orthorhombic CaHgGe (Pnma, No. 62) by r2SCAN+rVV10 → shear modulus 30 GPa, modulus of elasticity 77 GPa
WMoN4 (P-6m2) by DFT-r2SCAN → shear modulus 229 GPa, modulus of elasticity 567 GPa
rhombohedral VCr3B8 (R-3m, No. 166) by DFT-r2SCAN → shear modulus 246.8 GPa, modulus of elasticity 563 GPa
triclinic Th2ReOs7B8 (P1, No. 1) by DFT-r2SCAN → shear modulus 126 GPa, modulus of elasticity 330 GPa